Crystal  Functional  Remark  Decadic logarithm of the forward rate coefficient in s⁻¹ at 200 °C  Decadic logarithm of the forward rate coefficient in s⁻¹ at 300 °C  Decadic logarithm of the forward rate coefficient in s⁻¹ at 400 °C  log10(k_rev/s⁻¹) at 300 °C, per site at unit coverages
reaction (MeCp)* → cyclo[C(CH3)CHCCHCH]* + H* on Al-terminated D023-ZrAl3(110)  harmonic transition-state theory on rev-vdW-DF2  this method missed its lab check on barriers  1.3  3.3  4.7  4.9